First-principles data

Crystal; Case; Functional; Remark; Fraction of sites for which q = +1 is the stable charge state [%]
one H trapped in an O vacancy in amorphous InGaZnO4; 47 sites able to capture electrons sampled, E_F − E_CBM = 0; r2SCAN; "a learned potential made the glass; not checked against measurements"; 100
H-occupied O vacancy in amorphous In-Zn oxide with In:Zn = 1:2; 21 sites able to capture electrons sampled, E_F − E_CBM = 0; r2SCAN; "a learned potential made the glass; not checked against measurements"; 100